Calculated properties

[PBE0-D3(BJ)//ωB97X-D3(BJ)] gas-phase ion-pair formation e⁻ + SeCl(NHtBu) → Se(NHtBu)⁺ + Cl⁻ + e⁻ (remark: not checked against measurements): thermochemical threshold at 0 K = 6.85 eV
[ωB97M-V//ωB97X-D3(BJ)] gas-phase dissociative electron attachment e⁻ + IrCp(CO)(thf) → IrCp(thf)⁻ (as loosely held pieces) + CO, thf: tetrahydrofuran (remark: not checked against measurements; a ground state's spin is unsure): thermochemical threshold at 0 K = 2.49 eV
[B2GP-PLYP-D3(BJ)//ωB97X-D3(BJ)] the gas-phase dissociative ionization e⁻ + SeMe(NHtBu) → SeMe⁺ + NHtBu + 2 e⁻ (remark: not checked against measurements): thermochemical threshold at 0 K = 11.08 eV
[PBE0-D3(BJ)//ωB97X-D3(BJ)] gas-phase dissociative electron attachment e⁻ + BPhCl2 → BPhCl + Cl⁻ (remark: not checked against measurements): thermochemical threshold at 0 K = 1.65 eV
[r2SCAN-D4//ωB97X-D3(BJ)] the gas-phase dissociative ionization e⁻ + MoCl5(thf) → MoCl5 + THF⁺ + 2 e⁻, thf: tetrahydrofuran (remark: not checked against measurements): thermochemical threshold at 0 K = 9.79 eV
[CCSD(T)//ωB97X-D3(BJ)] the gas-phase dissociative electron attachment e⁻ + Ga(SiCl3)Cl2 → Ga(SiCl3)Cl + Cl⁻ (remark: not checked against measurements): thermochemical threshold at 0 K = 0.71 eV
[PBE0-D3(BJ)//ωB97X-D3(BJ)] gas-phase dissociative ionization e⁻ + GaCl2(iPr-amd) → GaCl(iPr-amd) + Cl⁺ + 2 e⁻, iPr-amd: N,N'-diisopropylacetamidinato (remark: not checked against measurements): thermochemical threshold at 0 K = 17.48 eV
[CCSD(T)//ωB97X-D3(BJ)] gas-phase electron-impact dissociative ionization TaF4(NCO) + e⁻ → NCO⁺ + TaF4 + 2e⁻ (remark: not checked against measurements): thermochemical threshold at 0 K = 16.27 eV
[B2GP-PLYP-D3(BJ)//ωB97X-D3(BJ)] gas-phase dissociative ionization e⁻ + Pt(vtms)(CO)2 → Pt(CO)2⁺ + SiMe3(vinyl) + 2 e⁻, vtms: vinyltrimethylsilane (remark: not checked against measurements): thermochemical threshold at 0 K = 10.57 eV
[ωB97M-V//ωB97X-D3(BJ)] gas-phase dissociative electron attachment e⁻ + SnF(hmds) → SnF⁻ + hmds, hmds: bis(trimethylsilyl)amido (remark: not checked against measurements): thermochemical threshold at 0 K = 2.52 eV
[CCSD(T)//ωB97X-D3(BJ)] gas-phase dissociative electron attachment e⁻ + SiBr(OMe)3 → SiBr(OMe)2⁻ + OCH3 (remark: not checked against measurements): thermochemical threshold at 0 K = 3.07 eV
[ωB97M-V//ωB97X-D3(BJ)] gas-phase ion-pair formation e⁻ + CoCp(thf) → CoCp⁻ + THF⁺ + e⁻, thf: tetrahydrofuran (remark: not checked against measurements; a structure keeps a stray imaginary mode): thermochemical threshold at 0 K = 9.62 eV
[B2GP-PLYP-D3(BJ)//ωB97X-D3(BJ)] gas-phase dissociative ionization e⁻ + Fe(dmbd)(CO)3 → Fe(CO)3⁺ + dmbd + 2 e⁻, dmbd: 2,3-dimethylbutadiene (remark: not checked against measurements): thermochemical threshold at 0 K = 11.11 eV
[PBE0-D3(BJ)//ωB97X-D3(BJ)] gas-phase dissociative ionization e⁻ + TaCl3(OiPr)2 → TaCl2(OiPr)2 + Cl⁺ + 2 e⁻ (remark: not checked against measurements): thermochemical threshold at 0 K = 17.18 eV
[CCSD(T)//ωB97X-D3(BJ)] the gas-phase dissociative electron attachment e⁻ + BCl3(py) → BCl3⁻ + pyridine, py: pyridine (remark: not checked against measurements): thermochemical threshold at 0 K = 0.68 eV
[r2SCAN-D4//ωB97X-D3(BJ)] gas-phase dissociative ionization e⁻ + CrO2(NMe2)2 → CrO2(NMe2)⁺ + NMe2 + 2 e⁻ (remark: not checked against measurements; the double hybrid and the other functionals disagree): thermochemical threshold at 0 K = 11.15 eV
[PBE0-D3(BJ)//ωB97X-D3(BJ)] gas-phase dissociative ionization e⁻ + Mo(CO)5(py) → Mo(CO)4(py) + CO⁺ + 2 e⁻, py: pyridine (remark: not checked against measurements): thermochemical threshold at 0 K = 15.61 eV
[r2SCAN-D4//ωB97X-D3(BJ)] gas-phase ion-pair formation e⁻ + Ti(NH2)(NMe2)2 → Ti(NH2)(NMe2)⁻ + NMe2⁺ (rearranged) + e⁻ (remark: not checked against measurements): thermochemical threshold at 0 K = 9.22 eV
[PBE0-D3(BJ)//ωB97X-D3(BJ)] gas-phase dissociative ionization e⁻ + Si(NMe2)(OEt) → Si(OEt) + NMe2⁺ (rearranged) + 2 e⁻ (remark: not checked against measurements): thermochemical threshold at 0 K = 9.69 eV
[PBE0-D3(BJ)//ωB97X-D3(BJ)] gas-phase dissociative electron attachment e⁻ + NbO(OH)(OiPr)2 → NbO(OH)(OiPr)⁻ + OiPr (remark: not checked against measurements): thermochemical threshold at 0 K = 3.81 eV
[r2SCAN-D4//ωB97X-D3(BJ)] gas-phase dissociative electron attachment e⁻ + MnCp(CO)(OH2) → MnCp(OH2)⁻ (as loosely held pieces) + CO (remark: not checked against measurements; a ground state's spin is unsure): thermochemical threshold at 0 K = 0.66 eV
[CCSD(T)//ωB97X-D3(BJ)] gas-phase dissociative ionization e⁻ + Hf(iPr)Cl3 → Hf(iPr)Cl2 + Cl⁺ + 2 e⁻ (remark: not checked against measurements): thermochemical threshold at 0 K = 18.38 eV
[ωB97M-V//ωB97X-D3(BJ)] the gas-phase dissociative ionization e⁻ + P(OH)(OiPr)2 → P(OH)(OiPr) + OiPr⁺ (rearranged) + 2 e⁻ (remark: not checked against measurements): thermochemical threshold at 0 K = 9.64 eV
[CCSD(T)//ωB97X-D3(BJ)] the gas-phase dissociative ionization e⁻ + GeF4(PH3) → GeF4 + PH3⁺ + 2 e⁻ (remark: not checked against measurements): thermochemical threshold at 0 K = 9.82 eV